{"formula": "the reaction Mo(N(CH3)2)4(g) + 0.3429 CH3CH2I(g) + 4/5 H2(g) → Mo(s) + 24/7 HN(CH3)2(g) + 0.3429 CH2CHI(g) + 2/7 C2H6(g) + 4/7 HCN(g)", "xc": "CCSD(T) with measured sublimation enthalpies", "ΔH_298K for the reaction [eV]": -0.96}